We ran PBEsol+DMFT on ZnCo3Te4O12 (space group #2) (remark: not the ground state) and found that its largest lasting moment of a d shell in the paramagnet is 2.880 μB and its largest instantaneous moment of a d shell is 2.903 μB.
When CoMg3In (space group #123) is calculated with mBEEF, the density of states within about 0.4 eV of the Fermi level is 0.506 states/eV per atom.
We ran DFT-PBEsol on the MoMn2B4(100) surface (space group #71) (film thickness 6.0 Å) and found that its mean distance to the nearest neighbour is 1.926 Å, its distance between the film's outermost nuclei is 4.614 Å and its shortest distance between two atoms is 1.713 Å.
When the Mg8Au3Sn2(110) surface (space group #65) (film thickness 7.6 Å) is calculated with TM, the calculated band gap is 0.00 eV.
When oxygen replacing nitrogen (O_N) (next to 1 In, 3 Sc and 2 Y) in YSc4InN6 (space group #6) (1/12 substitution) is calculated with DFT-PBEsol, the calculated widest gap near the Fermi level is 0.593 eV and the calculated gap between filled and empty levels is 0.000 eV.
We ran r2SCAN+rVV10 on Pd6CuAs (space group #139) and found that its density of states within about 0.2 eV of the Fermi level is 0.553 states/eV per atom.
We ran WC on bromine replacing phosphorus (Br_P) in chalcopyrite zinc tin phosphide (space group #122) (25% Br doping) and found that its calculated gap between filled and empty levels is 0.060 eV.
We ran MACE-MPA-0 (machine-learned potential) on the (11-20) surface of Ni2SnSb (space group P-6m2) (3.9 Å film) and found that its surface energy is 0.86 J/m².
When the (100) surface of TbCuSb2 (space group P4/nmm) (4.3 Å film) is calculated with DFT-PBEsol, the work function is 3.91 eV.
We ran DFT-r2SCAN on potarite (PdHg) and found that its elastic constant C33 is 159.5 GPa, its elastic constant C44 is 46.76 GPa, its Poisson's ratio (Hill average) is 0.378, its longitudinal speed of sound in a polycrystal is 3.481 km/s, its transverse speed of sound in a polycrystal is 1.542 km/s and its elastic Debye temperature is 198.9 K.
When lanthanum replacing yttrium (La_Y) (10-fold site) in Y2NiGe6 (space group #6) (1/8 substitution) is calculated with DFT-PBEsol, the density of states within about 0.4 eV of the Fermi level is 0.286 states/eV per atom.
We ran WC on a neutral gallium interstitial (Ga_i) in Ga5N2As3 (space group #5) (supercell of 30 atoms) and found that its calculated gap between filled and empty levels is 0.000 eV.
When palladium replacing zinc (Pd_Zn) in LN-type zinc metastannate (1/8 substitution) is calculated with DFT-r2SCAN, the substitution energy is 3.41 eV.
We ran PBEsol+U on iron replacing tungsten (Fe_W) in WO3 (tungsten(VI) oxide) (space group #129) (25% Fe doping) and found that its calculated gap between filled and empty levels is 0.000 eV.
When the (100) surface of MgZn4Se5 (space group I-4) (13.5 Å film) is calculated with DFT (LDA), the electron affinity is 4.76 eV.
When the CsO3Br(11-20) surface (space group #160) (film thickness 9.7 Å) is calculated with MS1, the electron affinity is 1.49 eV.
We ran DFT-HSE06 on MoSi3C4 (space group #8) and found that its calculated band gap is 0.00 eV.
We ran MACE-MPA-0 (machine-learned potential) on V12Ga2NiPd (space group #202) and found that its bulk modulus is 130 GPa.
When the SrPt2In2(010) surface (space group #12) (film thickness 8.8 Å) is calculated with BEEF-vdW, the density of states within about 0.2 eV of the Fermi level is 0.539 states/eV per atom.
When Ni5Cu6 (space group C2/m) is calculated with EAM (force field), the volume is 11.6 Å³ per atom.
We ran DFT-r2SCAN on the Sc5GeTe5(100) surface (space group #12) (film thickness 18.1 Å) and found that its calculated band gap is 0.00 eV.
We ran DFT-PBEsol on the (100) surface of BiMnSe3 (space group P21/m) (12.0 Å film) and found that its net magnetic moment is 0.69 μB per atom.
We ran DFT (LDA) on SrPbCuO2F2 (space group #63) and found that its density of states within about 0.4 eV of the Fermi level is 0.229 states/eV per atom.
When chlorine replacing selenium (Cl_Se) (site 7 of 7) in ordered Hf0.2Zr0.8Se1.4Te0.6 (space group #156) (1/21 substitution) is calculated with r2SCAN+D3(BJ), the lattice constant a is 3.820 Å, the lattice constant c is 32.01 Å, the mean distance from the doped site to its 3 nearest neighbours is 2.753 Å and the change in volume per atom is -0.266 %.
When Sc substituting for Ta in 2H-TaSe2 (space group P63/mmc) (1 in 8) is calculated with rVV10 (remark: doubtful: the cell isn't fully relaxed), the substitution energy is -1.10 eV.
When Ni5Pt3Si4 (space group #121) is calculated with DFT-HSE06, the volume is 13.4 Å³ per atom.
When the (100) surface of TaNb2W8 (space group C2/m) (7.8 Å film) is calculated with DFT-PBEsol, the surface energy is 3.58 J/m².
When Ti3SnN (space group #63) is calculated with HISS, the density of states within about 0.4 eV of the Fermi level is 0.380 states/eV per atom.
We ran DFT-r2SCAN on WS2O (space group Cmme) and found that its shear modulus (Hill average) is 23.81 GPa, its Young's modulus (Hill average) is 58.14 GPa, its Poisson's ratio (Hill average) is 0.221, its longitudinal speed of sound in a polycrystal is 3.809 km/s, its transverse speed of sound in a polycrystal is 2.280 km/s and its elastic Debye temperature is 260.7 K.
We ran DFT (LDA) on Ga3S4 (space group #12) and found that its density of states within about 0.4 eV of the Fermi level is 0.172 states/eV per atom.
We ran DFT-r2SCAN on Nb5Si3 (pentaniobium trisilicide) (space group #193) and found that its density of states within about 0.4 eV of the Fermi level is 0.655 states/eV per atom.
When the PdZnIn4(101) surface (space group #123) (film thickness 7.4 Å) is calculated with EV93, the work function is 3.49 eV.